DFT results

Formula & Space group & Theory & Remark & Highest zone-center phonon frequency [cm-1] \\
\hline
tetragonal Sc₂Rh₄Zn₂B & I4/mmm, No. 139 & PBEsol & without LO-TO splitting & 625 \\